DFT results

Crystal  Symmetry  Case  lab value  Method  Remark  Result
Cd1 Mg6 Se8 Zn1  Cmmm  -  -  revPBE+D3  -  electron effective mass 0.24 m_e
ordered Hf0.5Zr0.5H2  Fd-3m  -  -  r²SCAN  -  density of states within about 0.4 eV of the Fermi level 0.334 states/eV per atom; energy relative to the R-3m order 4.202 meV/atom
Ta2NbN3  Cm  -  -  GGA-PBE  -  volume 11.0 Å³/atom
Sr2ZrTiO6  I4/m  -  -  GGA-PBEsol  without LO-TO splitting  highest zone-center phonon 807 cm-1
Cl1 Li4 P1  R-3m  -4.5% biaxial strain in the (0001) plane, other dimensions held  -  GW (G0W0@PBE)  -  computed smallest direct gap 1.783 eV
indium monoselenide  R3m  -  band gap 1.26 eV (γ, single crystal, 300 K, direct)  LDA  doubtful: the gap is so narrow that the bands may be crossed or inverted  computed band gap 0.11 eV
germanium carbide  -  2D sheet, +0.8% uniaxial strain along a shortest lattice vector  -  HSEsol  -  computed band gap 2.83 eV
Cd2 S2 Se1 Zn1  P3m1  -  -  RPBE  -  volume 26.1 Å³/atom
ScNbB2  Pmc21  -  -  r²SCAN  -  formation energy -0.66 eV/atom
ordered Si0.5Ge0.25Sn0.25  Cm  +0.5% uniaxial strain along [100]  -  MACE-MPA-0 (machine-learned potential)  -  energy relative to the unstrained cell 0.117 meV/atom; uniaxial stress, positive in tension 0.310 GPa
B2 N1 P1  P3m1  -  -  MACE-MPA-0 (machine-learned potential)  -  elastic constant C44 87.11 GPa; Poisson's ratio (Hill average) 0.290; Vickers hardness (empirical estimate) 13.83 GPa; longitudinal speed of sound in a polycrystal 10.07 km/s; transverse speed of sound in a polycrystal 5.480 km/s; elastic Debye temperature 872.9 K
PbCdSSe  R3m  -  -  GGA-PBE  -  formation energy -0.52 eV/atom
Al3 As2 Sb1  P3m1  -  -  PET-OMAD-S+D3(BJ) (machine-learned potential)  -  formation energy -0.22 eV/atom
Na1 Sb1 Te2  R-3m  +3.6% uniaxial strain along [0001], other dimensions held  -  GGA-PBEsol  -  electron effective mass 0.13 m_e
Zr4Cr3N7  C2/m  -  -  r²SCAN  -  magnetic moment 0.57 μB/atom
AgCu5Al2  R-3m  -  -  EAM (force field)  -  elastic constant C11 170.5 GPa; elastic constant C12 93.99 GPa; elastic constant C13 71.18 GPa; elastic constant C33 181.7 GPa; elastic constant C44 15.27 GPa
ordered Sn0.5Ge0.5Se2  -  2D sheet  -  GGA-PBE  -  electron affinity 5.44 eV
CuGaO2  R3m  -  -  GGA-PBE  -  density of states within about 0.2 eV of the Fermi level 0.383 states/eV per atom; mean Fermi velocity 1.697 10⁵ m/s
In2 N5 Sc2 Y1  R3m  +2.4% biaxial strain in the (0001) plane  -  PET-OMat-S (machine-learned potential)  -  volume 13.2 Å³/atom
As2 Ga3 Sb1  P3m1  -  -  GGA-PBEsol  -  bulk modulus 61 GPa
Bi1 Sb5 Se9  -  2D sheet, +2.4% uniaxial strain in its plane, at right angles to a shortest lattice vector  -  PET-OMAD-S (machine-learned potential)  -  energy relative to the unstrained cell 2.207 meV/atom; uniaxial stress, positive in tension 1.028 N/m
Mg1 O6 Sn2 Zn1  R3  -  -  RPBE+D3  doubtful: it includes the strain energy of another functional's geometry  formation energy -1.82 eV/atom
TiN  Fm-3m  on the lattice of HfN  unstrained TiN (Fm-3m): Young's modulus 350 GPa; unstrained TiN (cubic, Fm-3m): shear modulus 192 GPa, C11 625 GPa, C12 165 GPa, C44 163 GPa, Poisson's ratio 0.19  PET-OMat-S (machine-learned potential)  -  shear modulus (Hill average) 84.17 GPa; Young's modulus (Hill average) 206.0 GPa; elastic constant C11 181.8 GPa; elastic constant C12 95.37 GPa; elastic constant C44 131.3 GPa; Poisson's ratio (Hill average) 0.224
P2 S1 Zn4  P4/mmm  -  -  r²SCAN  doubtful  density of states within about 0.2 eV of the Fermi level 0.255 states/eV per atom